r²SCAN gives IrS2 in No. 62 an electron density of states mass of 1.9 m_e, an effective density of conduction states at 300 K of 6.5e+19 per cm³, a distance to the next conduction band of 0.00 eV, a hole mass of 1.3 m_e, a hole density of states mass of 3.2 m_e and an effective density of valence states at 300 K of 1.4e+20 per cm³.
r²SCAN predicts that Rh3B2 in R-3c has an interband ε2 (0.5 eV) of 108, an interband ε2 (0.75 eV) of 65, an interband ε2 (1 eV) of 39, an interband ε2 (1.25 eV) of 28, an interband ε2 (1.5 eV) of 19 and an interband ε2 (2 eV) of 12.